Calculated properties

Li2TaNbO6 in R3, Li(Nb)^{×} center, vs. pure elements, 40 atoms/cell by PET-OMat-S (machine-learned potential) -> formation enthalpy 11.21 eV
Mo2S3Se in P-6m2, neutral S vacancy (site 2 of 3), 36-atom cell, from the pure elements by DFT (LDA) (remark: doubtful: it includes the strain energy of another functional's geometry) -> formation enthalpy 3.62 eV
InGaZnO4 in R3m, Va(O)^{×} center (next to 3 In and 1 Zn), vs. pure elements, 28 atoms/cell by MACE-MPA-0 (machine-learned potential) -> formation enthalpy 4.59 eV
M'-YTaO4, Va(Y)^{×} center, vs. pure elements, 24 atoms/cell by PET-OMat-S (machine-learned potential) -> formation enthalpy 14.14 eV
LaIrSi3 in I4mm, Va(Ir)^{×} center, vs. pure elements, 25 atoms/cell by optB88-vdW (remark: doubtful: it includes the strain energy of another functional's geometry) -> formation enthalpy 3.47 eV
Pt3Ni5Si8 in Cm, Va(Si)^{×} center (site 2 of 6), vs. pure elements, 32 atoms/cell by DFT (r2SCAN) (remark: doubtful: it includes the strain energy of another functional's geometry) -> formation enthalpy 1.68 eV
HfSiO4 in I41/amd, neutral Hf vacancy, 36-atom cell, from the pure elements by r2SCAN+D3(BJ) (remark: doubtful: it includes the strain energy of another functional's geometry) -> formation enthalpy 19.33 eV
Ga3AsSb2 in P3m1, As(Sb)^{×} center (site 1 of 2), biaxially strained by +3% in the (0001) plane ({111} in cubic notation), cell of 24 atoms, elemental reference states by DFT-PBE (remark: doubtful: it includes the strain energy of another functional's geometry) -> formation enthalpy -0.53 eV
La2YLuO6 in P3m1, neutral Lu-on-La antisite (site 1 of 2), 30-atom cell, from the pure elements by DFT-PBEsol -> formation enthalpy -0.17 eV
α-cristobalite SiO2 in P41212, neutral Si vacancy, 24-atom cell, O-rich by DFT-PBEsol -> formation enthalpy 7.38 eV
NbSnS4 in P3m1, S(i)^{×} center, vs. pure elements, 24 atoms/cell by PBE+D3(BJ) -> formation enthalpy 0.86 eV
ordered Sn0.1Si0.4Ge0.5 in Cm, Va(Ge)^{×} center (site 4 of 5), vs. pure elements, 30 atoms/cell by DFT-PBE (remark: doubtful: it includes the strain energy of another functional's geometry) -> formation enthalpy 2.19 eV